Computed values

PBEsol run on Ga3AlP3Sb (space group Amm2) finished: average volume per atom = 22.1 A^3/atom
PBEsol run on CsScTe2 (space group P63/mmc) finished: elastic constant C13 = 20.73 GPa, elastic constant C33 = 64.27 GPa, elastic constant C44 = 21.37 GPa, νH = 0.258, longitudinal wave velocity of the polycrystalline aggregate = 3.296 km/s, aggregate shear-wave velocity VS = 1.883 km/s
PBEsol run on Rb3WO3F3 (space group R3) finished: elastic constant C33 = 34.49 GPa, elastic constant C44 = 16.71 GPa, νH = 0.326, longitudinal wave velocity of the polycrystalline aggregate = 3.215 km/s, aggregate shear-wave velocity VS = 1.633 km/s, elastic Debye temperature θD = 204.6 K
GW (G0W0@HSE06) run on NaN3 (space group R-3m) finished: calculated bandgap = 7.83 eV
HSE06 run on Zn4SSe3 (space group I-42m), +2% [001] uniaxial strain, lateral dimensions fixed finished: calculated bandgap = 2.50 eV
EAM (force field) run on CoW (space group Pm-3m) (remark: not the ground state) finished: average volume per atom = 13.8 A^3/atom
PBEsol0+SOC run on Mg2AsP7 (space group P1), (001) in-plane biaxial strain of +2%, no out-of-plane cell relaxation finished: calculated Eg^dir = 1.885 eV, strain energy Es = 6.818 meV atom⁻¹, mean in-plane stress σ∥ (positive = tensile) = 2.658 GPa
HSE06 run on Sr6S5Te (space group C2/m), on the lattice of Ba6S5Te finished: mean nearest-neighbour distance = 3.147 angstrom, ⟨dNN⟩ (Sr site, 6-fold coordination) = 3.262 angstrom
HSE06 run on RuCoGa2 (space group P4/mmm) (remark: without LO-TO splitting) finished: highest Γ-point phonon frequency = 289 cm^-1
PBEsol run on RuAu (space group P4/nmm), with the lattice vectors of NiAu (remark: without LO-TO splitting) finished: highest Γ-point phonon frequency = 302 cm^-1
WC run on Sc2InSe (space group R-3m) (remark: doubtful: it includes the strain energy of another functional's geometry) finished: formation enthalpy = -1.05 eV per atom
r2SCAN run on CaRu2P2 (space group I4/mmm), on the lattice of YbRu2P2 finished: frequency of the lowest Γ-point optical mode (negative values denote imaginary frequencies) = 168.9 cm^-1